compound; space group; theory; reflectance (λ = 450 nm) [%]; reflectance (λ = 550 nm) [%]; reflectance (λ = 633 nm) [%]; reflectance (λ = 650 nm) [%]
Pd3In2As (palladium indium arsenide); Cmcm; r2SCAN; 52; 57; 58; 60
intermetallic Ca2Ag5; Ibam; r2SCAN; 64; 76; 79; 79
SrCaGaSn; Amm2; r2SCAN; 46; 44; 47; 47
intermetallic Y2Ru3Sn5; Ibam; r2SCAN; 47; 46; 47; 47